First-principles data

crystal, symmetry, system, method, remark, result
the gas-phase dissociative electron attachment e⁻ + CF3CHFCHF2 → CF3CHFCHF + F⁻, -, "parent molecule: 1,1,1,2,3,3-hexafluoropropane", PBE0-D3(BJ)//ωB97X-D3(BJ), not checked against measurements, 0 K thermochemical threshold energy 1.60 eV
NiAl, Pm-3m, "Fe migration by the vacancy mechanism, on Ni's site, paired with a vacancy of Ni", optB86b-vdW on r²SCAN geometries, not checked against measurements, "vacancy–solute binding energy, positive for attraction 0.03 eV"